According to r²SCAN on HSE06 geometries, the Ga–Zn complex (Ga_Al–Zn_Al) in sapphire (alumina) (charge +1, spin 1, about C1 symmetry, nucleus: O with 3 Al at 1.87 to 1.96 Å and 1 Zn at 1.92 Å, 2.76 Å from the atom with the most spin) (remark: HSE06, which gave the structure, may spread the hole too far; in a test radical the isotropic part was over 25% off the all-electron value) has an isotropic ¹⁷O hyperfine coupling a of -14.4 MHz and an axial ¹⁷O hyperfine coupling b (A∥ = a + 2b) of -14.0 MHz.